First-principles data

* CdAl4SbAs3Se (#6), +0.75% biaxial strain in the (100) plane: PET-OMat-S (machine-learned potential) volume 26.2 Å³/atom
* C18H12N2S2 (#2), at 8 GPa: rVV10 volume 8.2 Å³/atom